First-principles data

monoclinic HfO2 in P21/c, pair made of a W dopant on a Hf site and a Ca dopant on a Hf site, charge -2, spin 1, about C1 symmetry, nucleus: Hf with 7 O at 2.06 to 2.25 Å, 3.41 Å from the atom with the most spin / hybrid DFT (HSE06) (remark: hardly checked against measurements for such a metal; the isotropic part lacks core polarization) / principal ¹⁷⁷Hf hyperfine value (smallest in size) 6.65 MHz / principal ¹⁷⁷Hf hyperfine value (middle in size) 7.12 MHz / principal ¹⁷⁷Hf hyperfine value (largest in size) 7.50 MHz